Computed values

hybrid DFT (HSE06) gives Zn4S3O (P3m1) a calculated minimum vertical band gap of 2.031 eV.
DFT (PBE) predicts that Rb2ScAgCl6 (P4/mmm) has a calculated electronic band gap of 1.7 eV.